When B2 Cd5 O14 P2 Zn1 [P1] is calculated with r2SCAN, the E_mix (ref. Zn₃BPO₇ and Cd₃BPO₇, both Cm) is 11.18 meV/atom.